DFT results

Calculations on a Ru atom (bonded to 7 C, and to 4 Mo of the surface) of intact adsorbed (2,4-dimethylpentadienyl)(ethylcyclopentadienyl)ruthenium on pristine Mo(110) (0.89 nm⁻² coverage) with RPBE ΔSCF on r²SCAN+rVV10 geometries (remark: not checked against measurements; partly dissociated, with a bond stretched by over 18%; less sure for a transition metal in a compound) yield a core-level Ru 3d5/2 binding-energy shift (relative to Ru bonded to 10 C in gaseous Ru(EtCp)(dmpd), after adding the adsorbate-free surface's work function) of -1.28 eV. Calculations on the gas-phase reaction SiCl4 + H2O → SiCl3(OH) + HCl with PBE0-D3(BJ) yield a magnitude of the transition state's imaginary frequency of 385 cm-1, a O-H distance in the transition state (breaking bond) of 1.094 Å, a Si-Cl distance in the transition state (breaking bond) of 2.554 Å, a Cl-H distance in the transition state (forming bond) of 1.675 Å and a Si-O distance in the transition state (forming bond) of 1.758 Å. Calculations on an O vacancy (charge +1; the missing O was bonded to 3 Ga; nearest metals Ga at 1.7 Å, Ga at 1.7 Å, Ga at 2.5 Å, Ga at 3.1 Å and Ga at 3.1 Å) in Ga2O3 (amorphous) with LAK on r²SCAN geometries (remark: not checked against measurements; a learned potential made the glass; this form is never the stable one in HSE06) yield a standard deviation of the whole ESR pattern from In, Ga and H hyperfine splittings of 90.4 mT, a standard deviation of the whole ESR pattern from In, Ga and H hyperfine splittings (without the nucleus that adds most) of 32.3 mT and a participation ratio of the spin (as a share of a cell of about 180 atoms) of 0.037. With HSE06 ΔSCF, we obtain for a Si atom (bonded to 3 Si at 2.34 to 2.39 Å; 2.1 Å from the defect's centre; 6.7 Å into the Si from the interface) at a Si vacancy (charge -1; spin moment 1 μB; 6.7 Å into the Si from the interface) in a stack of SiO2/Si(110) (remark: atoms' shifts narrowly missed their lab check; one small model of the interface; the mean of any spin-split line; the frozen core made Si's shifts 12% too large in test molecules; not converged with the cell's size) a core-level Si 2p binding-energy shift (relative to the mean line inside the Si without the defect) of -1.16 eV. With r²SCAN, we obtain for an O atom (bonded to 2 In and 1 Ga; 2.93 Å from the defect) at an O vacancy holding one H (charge -1; as H on metal; the missing O was bonded to 2 In and 2 Ga; nearest metals Ga at 2.0 Å, In at 2.2 Å, In at 2.4 Å, Ga at 2.5 Å and Ga at 3.3 Å) in amorphous indium-gallium oxide (3:1 In:Ga) (remark: such values missed their lab check; a learned potential made the glass; it may ionize in a larger cell; metals trap two of the electrons, and in HSE06 such forms are almost never as stable as charge +1; includes a lasting rearrangement of the glass) a quadrupole coupling C_Q of ¹⁷O of 5.94 MHz and a field-gradient asymmetry η of 0.17. With PBE0-D3(BJ), we obtain for the gas-phase reaction SiF3(OH) → SiF3 + OH (remark: not checked against measurements) a bond dissociation enthalpy at 298 K of 555.8 kJ/mol and a reaction entropy at 298 K and 1 bar of 151 J/(mol K). Calculations on the reaction HfBr2* + F* + SiBr4(g) → HfBr3* + SiFBr3(g) at a top Hf atom (originally bonded to 5 F and 1 O) on a-HfO2 with 6.7 F/nm² (1.19 nm² slab cell) with rev-vdW-DF2//r²SCAN+rVV10 (remark: not checked against measurements; a state may be metastable; one patch of a glass that a learned potential made; the surface is metastable, as it has a lower form) yield a reaction energy of the ligand's uptake of -0.20 eV. Calculations on a single F-for-O substitution in an amorphous oxide with cation composition In:Ga:Zn = 2:1:2 (O site with d(O–Ga) = 1.82 Å and d(O–In) = 2.17, 2.27, 2.31 Å in the defect-free cell) with r²SCAN (remark: a learned potential made the glass; not checked against measurements; one site in one model) yield a reaction energy of filling the O vacancy (negative if favourable) (from ½F2, charge 0 when empty and +1 when filled, Fermi level at the conduction band minimum) of -4.73 eV and a reaction energy of filling the O vacancy (negative if favourable) (from ½F2, charge +2 when empty and +1 when filled, Fermi level at the conduction band minimum) of -4.40 eV. Calculations on an O atom (bonded to 2 Ga and 1 Zn; 3.30 Å from the defect) at interstitial H (charge -1; as H on metal; nearest metals Zn at 1.6 Å, In at 2.0 Å, Ga at 2.9 Å, Ga at 3.1 Å and In at 3.3 Å) in InGaZnO4 (amorphous, low density, 5.24 g/cm³) with r²SCAN (remark: not checked against measurements; a learned potential made the glass; usually not the lowest form at this charge; without the cell's charged background, about 0.2 eV higher per unit of positive charge; with the core hole its sign may differ) yield an initial-state O 1s binding-energy shift (relative to its element's mean in the defect-free film) of 0.05 eV and an initial-state O 1s binding-energy shift (relative to the same atom without the defect) of 0.03 eV. With ωB97M(2)//ωB97M-V, we obtain for the gas-phase reaction Mg(iPr-amd)2 + H2O → Mg(OH)(iPr-amd) + HiPr-amd (iPr-amd: N,N'-diisopropylacetamidinato) (remark: not checked against measurements; the saddle lies below the separated products; the reactants first form a complex; a lower saddle may have been missed; the barrier from the reactants' complex may be much higher) an activation enthalpy at 298 K (one step, from separated reactants) of -40.3 kJ/mol. Calculations on the band of the Ge-Si stretch of SiH3 bonded to Ge (one mode per cell) at the reacting site after the step SiH3CH3(g) → SiH3* + CH3* (at neighbouring atoms of two dimers in one row (bare Ge and bare Ge)) on (001) face of silicon (2×1 structure, rest of the surface covered with H) (2.4 nm² per periodic cell) with rev-vdW-DF2 (remark: not checked against measurements; the product may have lower forms) yield an infrared intensity (per cell, field normal to the surface) of 0.0 km/mol. With optB86b-vdW, we obtain for a 5-layer stack of WSe2 in AbA BcB CaC AbA BaB stacking (anion positions in capital letters, lowest atomic plane first) (remark: not checked against measurements) a lattice constant (fixed at the lone layer's) of 3.297 Å, an interlayer binding energy (per interface) of 24.99 meV/Å², an electrostatic potential step (vacuum above minus below) of -152.5 mV and an out-of-plane 2D polarization (positive upward) of -1.350 pC/m. Calculations on an O atom (bonded to 1 In, 1 Ga and 1 Zn; 2.86 Å from the defect) at an O vacancy (charge 0; the missing O was bonded to 1 In, 1 Ga and 1 Zn; nearest metals Zn at 1.5 Å, Ga at 1.7 Å, In at 2.1 Å, Ga at 2.9 Å and Zn at 3.5 Å) in amorphous oxide with a metal composition of In:Ga:Zn = 2:1:1 with r²SCAN (remark: such values missed their lab check; a learned potential made the glass) yield a quadrupole coupling C_Q of ¹⁷O of 4.60 MHz and a field-gradient asymmetry η of 0.34. Calculations on a single gas-phase pair of neutral He and Mn atoms (lowest electronic state found, positive when Mn carries the partial positive charge) with scalar-relativistic r²SCAN yield a dipole moment (0.6 Å apart) of 1.98 D, a dipole moment (0.7 Å apart) of 1.81 D, a dipole moment (0.8 Å apart) of 1.87 D, a dipole moment (0.9 Å apart) of 1.37 D, a dipole moment (1 Å apart) of 0.76 D and a dipole moment (1.1 Å apart) of 0.04 D. With TASK on r²SCAN geometries, we obtain for SiC (polytype 3C, space group F-43m, dopant P, Si-site dopant occupancy 3.12%, concentration 1.5×10²¹ cm⁻³) (periodic neutral impurities, r2SCAN lattice of the undoped host, spin-orbit coupling neglected) (remark: not checked against measurements) a number of free electrons per dopant of 1. Calculations on the gas-phase reaction Rh(allyl)(CO)3 → Rh(CO)3 + allyl with ωB97M(2)//PBE0-D3(BJ) (remark: not checked against measurements; far from the other functionals) yield a bond dissociation enthalpy at 298 K of 264.7 kJ/mol.